Calculated properties

We ran r²SCAN+rVV10 on TbZn(110) [Pm-3m] on Cs2PtC2(10-10) [P-3m1], coincidence cell 2 and found that its smallest cross-interface atomic separation is 3.67 Å and its interface dipole Δ is 2.04 eV.

We ran r²SCAN+rVV10 on PdCu3(100) [Pm-3m] on SrH2(100) [Pnma] and found that its smallest cross-interface atomic separation is 1.67 Å and its interface dipole Δ is 1.64 eV.

When Ag(110) [Fm-3m] on MgV2O6(001) [C2/m] is calculated with r²SCAN+rVV10, the smallest cross-interface atomic separation is 2.37 Å and the interface dipole Δ is -0.412 eV.

When Bi2Ru2O7(110) [Fd-3m] on AlSb(110) [F-43m] is calculated with r²SCAN+rVV10, the smallest cross-interface atomic separation is 1.72 Å and the interface dipole Δ is 0.540 eV.

When NbN(100) [Fm-3m] on BPO4(100) [I-4] is calculated with r²SCAN+rVV10, the smallest cross-interface atomic separation is 2.08 Å and the interface dipole Δ is -2.04 eV.

We ran r²SCAN+rVV10 on NiAl(110) [Pm-3m] on YInO3(11-20) [P63cm] and found that its smallest cross-interface atomic separation is 1.86 Å and its interface dipole Δ is 1.61 eV.

When Ir(100) [Fm-3m] on TiO2(112) [I41/amd] is calculated with r²SCAN+rVV10, the smallest cross-interface atomic separation is 2.04 Å and the interface dipole Δ is 0.155 eV.

We ran r²SCAN+rVV10 on Ta(111) [Im-3m] on MoTe2(0001) [P63/mmc] and found that its smallest cross-interface atomic separation is 2.74 Å and its interface dipole Δ is -0.280 eV.

When LaCu2(10-11) [P6/mmm] on AgScO2(0001) [R-3m] is calculated with r²SCAN+rVV10, the smallest cross-interface atomic separation is 2.32 Å and the interface dipole Δ is 1.85 eV.

We ran r²SCAN+rVV10 on Ta3AlC2(0001) [P63/mmc] on CaCN2(01-12) [R-3m] and found that its smallest cross-interface atomic separation is 2.15 Å and its interface dipole Δ is 2.06 eV.

When Yb(111) [Fm-3m] on BN(0001) [P63/mmc] is calculated with r²SCAN+rVV10, the smallest cross-interface atomic separation is 3.89 Å and the interface dipole Δ is 0.637 eV.

When Mo(111) [Im-3m] on MnTiO3(0001) [R-3] is calculated with r²SCAN+rVV10, the smallest cross-interface atomic separation is 2.08 Å and the interface dipole Δ is 1.11 eV.